DFT results

Compound	Symmetry	System	Method	Remark	Result
Al3PAs2	P63mc	Si substituting for As (site 1 of 2), 1 in 16	r2SCAN	doubtful: the moment doesn't fit the electron count, so bands are partly filled on this k-mesh	total magnetic moment per cell 0.556 μ_B; maximum local spin moment 0.133 μ_B
InAl3P4	Cm	(010) surface, 3.9 Å film	HSE06	-	electron affinity 3.4 eV